| Compound | Space group | Theory | Result |
|---|---|---|---|
| SrAu2Al2 | I4/mmm | r²SCAN | reflectance at a wavelength of 450 nm 65 %; reflectance at a wavelength of 550 nm 74 %; reflectance at a wavelength of 633 nm 75 %; reflectance at a wavelength of 650 nm 77 % |
| Zr3Ir2Au3 | P-62m | r²SCAN | color coordinate L* 75; a* value 4; CIE 1976 b* coordinate -2; CIE 1976 a,b chroma 5 |
| K3PuSb2Te6 | C2/m | r2SCAN+rVV10 | centre of gravity of the occupied Sb 5s states with respect to the top of the valence band -8.31 eV; Sb 5p electron count per atom (filled states) 2.6; Te 5s electron count per atom (filled states) 1.8; centre of gravity of the occupied Te 5s states with respect to the top of the valence band -10.40 eV; Te 5p electron count per atom (filled states) 4.6; centre of gravity of the occupied Te 5p states with respect to the top of the valence band -1.81 eV |
| Nb3SeBr7 | P3m1 | r2SCAN + spin-orbit coupling | valence-band spin splitting Δv 4 meV; conduction-band spin splitting 4 meV; spin-splitting parameter α of the conduction band 0.05 eV Å |